{"compound": "cubic BaSrUNiO6", "space_group": "F-43m, No. 216", "method": "TM", "highest spin moment of any atom [μB]": 1.553}
{"compound": "NaAlP2Se6", "system": "isolated sheet", "method": "r2SCAN+rVV10", "electron affinity χ [eV]": 3.8}